Computed values

* C17H12BrClN2O (P-1): r2SCAN+rVV10 minimum carbon–bromine bond distance d_min 1.90 angstrom
* BaSrSb (P4/nmm, no. 129): r2SCAN+rVV10 largest sphere-integrated spin magnetic moment 0.21 Bohr magnetons
* C9H7FO2S (P-1, no. 2): r2SCAN + SOC valence-band spin-splitting energy 0.00 meV, spin-splitting coefficient α_VB 0.00 eV Å, spin-splitting energy ΔE (CB) 0.00 meV, spin-splitting coefficient α for conduction electrons 0.00 eV Å
* RbNaLiBr3 (C2/m, no. 12): r2SCAN+rVV10 heat of formation -1.81 eV/atom
* C7H8Br3N (P21/c, no. 14): r2SCAN+rVV10 2p orbital population per C atom (occupied states) 2.7, mean energy of the filled carbon 2p states measured from the valence band edge -5.28 eV, 1s orbital population per H atom (occupied states) 0.6, mean energy of the filled hydrogen 1s states measured from the valence band edge -6.01 eV, 2p orbital population per N atom (occupied states) 3.4, mean energy of the filled nitrogen 2p states measured from the valence band edge -7.02 eV
* Ag7Nb(SO4)6 (R-3): r2SCAN avg. Bader charge (Ag) 0.79 e, avg. Bader charge (Nb) 2.96 e, avg. Bader charge (S) 4.05 e, avg. Bader charge (O) -1.37 e
* Cs4RbKAs2 (P-6m2, no. 187): r2SCAN+rVV10 distance to the convex hull 1 meV atom⁻¹, cohesive energy of the solid 1.84 eV/atom, density 3.82 g cm⁻³
* Ni2Fe3Ti(PO4)6 (R3, no. 146): r2SCAN+U shear modulus 56.1 GPa, modulus of elasticity in tension 147 GPa, Poisson's coefficient ν 0.31, density 3.49 g cm⁻³, hydrostatic bulk modulus 131 GPa, universal anisotropy 0.20
* BiScO4 (Cmmm, no. 65): HSE06 theoretical bandgap energy 1.75 eV
* La2Rh2Sb (Immm, no. 71): r2SCAN V/N 23.3 A^3/atom
* Y6GeC2S3 (C2/m): r2SCAN minimum yttrium–carbon bond distance d_min 2.51 angstrom, minimum yttrium–sulfur bond distance d_min 2.73 angstrom, minimum yttrium–germanium bond distance d_min 2.77 angstrom
* K3Ce2InS6 (C2/m, no. 12): HSE06 theoretical bandgap energy 2.55 eV